Computed values

Q: What does DFT (r2SCAN) give for In<sub>2</sub>MgGeN<sub>4</sub> (space group I-42m, #121)?
A: The Kurtz–Perry effective second-harmonic generation coefficient d<sub>KP</sub> is 0.69 pm/V, the maximum SHG coefficient d for parallel pump and harmonic polarizations is 0.95 pm/V and the Miller's delta is 0.005 pm/V.